Computed values

| crystal | space group | case | method | remark | result |
|---|---|---|---|---|---|
| hexagonal Ru<sub>7</sub>Rh | P-6m2 | at 10 gigapascals | DFT-r2SCAN | - | density of states within about 0.2 eV of the Fermi level 1.342 states/eV per atom |
| hexagonal CuMgSb | P6<sub>3</sub>/mmc | - | PET-MAD-S 1.6 (machine-learned potential) | - | elastic constant C11 136.1 GPa; elastic constant C12 92.06 GPa; elastic constant C13 27.91 GPa; elastic constant C33 65.02 GPa; elastic constant C44 -0.56 GPa |
| hexagonal Ni<sub>2</sub>Nb<sub>3</sub> | P6<sub>3</sub>/mmc | - | DFT-HSE06 | - | elastic constant C33 266.6 GPa; elastic constant C44 76.74 GPa; Poisson's ratio (Hill average) 0.393; longitudinal speed of sound in a polycrystal 5.391 km/s; transverse speed of sound in a polycrystal 2.268 km/s; elastic Debye temperature 301.6 K |
| rhombohedral AlCdSbSe | R3m | - | DFT-HSE06 | - | calculated smallest direct gap 1.236 eV; hole mass (harmonic mean over directions) 0.215 m_e |
| tetragonal GaCu<sub>9</sub>Sc<sub>2</sub> | P4/mmm | at the lattice parameters of Sc<sub>2</sub>Co<sub>9</sub>Ga | DFT-r2SCAN | - | bulk modulus 180 GPa |
| Te2O3F2 | P-1 | - | HSE06+D3(BJ) | - | calculated band gap 4.65 eV |
| tetragonal MoTa<sub>4</sub>Si<sub>3</sub> | I4/mcm | - | SevenNet-l3i5 (machine-learned potential) | - | bulk modulus 199 GPa |
| monoclinic Ni<sub>3</sub>CoMo<sub>4</sub>Si<sub>4</sub> | Pm | - | optB88-vdW | - | density of states within about 0.4 eV of the Fermi level 0.772 states/eV per atom |
| AlB2-type TaB2 | P6/mmm | -1.5% uniaxial strain along [0001] | DFT-HSE06 | - | density of states within about 0.2 eV of the Fermi level 0.272 states/eV per atom; mean Fermi velocity 10.62 10⁵ m/s |
| rhombohedral AuSmO<sub>2</sub> | R-3m | - | DFT-PBEsol | - | density of states within about 0.2 eV of the Fermi level 1.288 states/eV per atom; mean Fermi velocity 0.686 10⁵ m/s; spin polarisation near the Fermi level 100 %; largest spin moment on one atom 5.044 μB |
| tetragonal SnRuLa | P4/nmm | - | DFT-HSE06 | - | formation energy -0.67 eV per atom |
| TiNi6Bi | P4/mmm | - | SG4 | - | volume 12.4 Å³ per atom |
| trigonal V<sub>10</sub>Si<sub>6</sub>C | P-31m | - | DFT-r2SCAN | - | volume 12.3 Å³ per atom |
| cubic FeCaSrRaO<sub>6</sub> | F-43m | - | DFT-HSE06 | - | calculated band gap 0.00 eV |
| WCo | Pmma | - | DFT-r2SCAN | - | calculated band gap 0.00 eV |
| monoclinic Zr<sub>2</sub>TiHfO<sub>2</sub> | Cm | - | DFT (LDA) | - | calculated band gap 0.00 eV |
| rhombohedral AlInZn<sub>3</sub>Se<sub>6</sub> | R3 | +3% isotropic strain within the (0001) plane | DFT-r2SCAN | - | electron effective mass 0.16 electron masses |
| trigonal Ga<sub>6</sub>P<sub>2</sub>BiSb<sub>3</sub> | P3m1 | - | r2SCAN+D3(BJ) | - | reflectance at 589 nm 38.84 %; refractive index at 589 nm 4.214; extinction coefficient at 589 nm 0.614; refractive index at 193 nm 1.027; extinction coefficient at 193 nm 2.534 |
| monoclinic PbH<sub>4</sub>O<sub>2</sub>Br<sub>2</sub> | C2/m | - | DFT-HSE06 | - | calculated smallest direct gap 4.717 eV |
| rhombohedral Sc<sub>3</sub>InN<sub>4</sub> | R3m | - | evGW0@r2SCAN | - | calculated band gap 2.61 eV |
| rhombohedral MoPbF<sub>6</sub> | R-3 | - | DFT-PBEsol | doubtful: two programs disagree under PBEsol | volume 17.6 Å³ per atom |
| cubic Ru<sub>7</sub>Al | Fm-3m | - | PBEsol+DMFT | - | largest lasting moment of a d shell in the paramagnet 0.173 μB; largest instantaneous moment of a d shell 1.597 μB; mass enhancement of the quasiparticles 1.237 |
| monoclinic HgMnF<sub>2</sub> | C2/m | - | DFT-HSE06 | - | calculated band gap 0.68 eV |
| trigonal NbHf<sub>3</sub>C<sub>2</sub>Si<sub>2</sub> | P-3m1 | P-3m1 atomic arrangement with 17% mixed pairs | DFT-r2SCAN | - | formation energy -0.82 eV per atom |